Compound  Space group  Case  Theory  Remark  Result  experiment
FeIr2Ni (100) surface  I-4m2  5.5 Å film  DFT-HSE06  -  calculated E_gap 0.00 eV  -
barium chromate(VI)  I4_1/a  -  WC  doubtful: it includes the strain energy of another functional's geometry  heat of formation -2.52 eV atom⁻¹  BaCrO4 (Pnma): formation enthalpy = -1428 kJ/mol (298 K)
YPdAuAg  I-4m2  neutral Y vacancy, 32-atom cell  DFT-r2SCAN  -  average outward breathing displacement of the defect's nearest neighbours -0.082 angstrom; max. displacement of host atoms 0.149 angstrom  -
HfPt2S3Se3  -  substitutional N on the S site (N_S) (site 2 of 3) in a sheet, 1 in 9  DFT-PBEsol  -  energy of substitution 3.10 eV  -
Zr12Ir2TeSe3  P-6  -  SOGGA  doubtful: it includes the strain energy of another functional's geometry  heat of formation -0.84 eV atom⁻¹  -
La3PtTe2 (100) surface  I4/mmm  6.7 Å film  DFT-PBEsol  -  calculated E_gap 0.00 eV  -
Ru2IrCuAl2  P4/mmm  -  PET-MAD-S 1.6 (machine-learned potential)  -  lowest zone-center optical phonon frequency (negative if imaginary) 98.68 cm⁻¹  -
permingeatite (Cu3SbSe4)  -  substitutional Si on the Cu site (Si_Cu) (site 2 of 2), 1 in 24  WC  doubtful: it includes the strain energy of another functional's geometry  energy of substitution -0.11 eV  -
RbLi2BiCl6  R-3  substitutional Sb on the Bi site (Sb_Bi), 1 in 4  DFT-r2SCAN  -  energy of substitution 0.75 eV  -
ScPtGaAl  -  (110) film, about 12 Å thick (on the ordered crystal's own axes), with Zr for the outermost Sc  DFT-PBEsol  -  mean nearest-neighbor separation 2.566 angstrom; separation of the outermost nuclei along the surface normal 10.26 angstrom; distance from a substituted site to the nearest host atom in the film 2.626 angstrom  -
CsBr3  Pnma  -  DFT-HSE06  -  unit-cell edge length a 10.34 angstrom; unit-cell parameter b 6.807 angstrom; unit cell dimension c 9.695 angstrom  -
Y3Cu2Zn4  -  slab cut parallel to the (001) plane, about 8 Å thick (on the ordered crystal's own axes), with Sc for the outermost Y  DFT (LDA)  -  calculated E_gap 0.00 eV  -
Ca6SiGeO2  Fm-3m  -  DFT-r2SCAN  -  crystallographic density Dx 2.963 g/cm³; mean nearest-neighbor separation 2.551 angstrom; unit-cell edge length a 9.422 angstrom; average distance between Ge and its 12 nearest neighbours 3.331 angstrom; average distance between Si and its 12 nearest neighbours 3.331 angstrom  -
Sc6AlSn  P4/mmm  substitutional Sb on the Sn site (Sb_Sn), 1 in 4  DFT-r2SCAN  -  mean density of states in a window of roughly ±0.4 eV centred on EF 1.450 states/eV per atom  -
Hf4InGa  P4/mcc  neutral interstitial In (In_i), 24-atom cell  DFT-PBEsol  -  mean density of states in a window of roughly ±0.4 eV centred on EF 0.791 states/eV per atom  -
Pd2AuSn  P4/mmm  neutral interstitial O atom (O_i), 32-atom cell  BEEF-vdW  doubtful: it relaxed to a cell whose proportions differ from the given one's by over 8%  mean density of states in a window of roughly ±0.4 eV centred on EF 0.429 states/eV per atom  -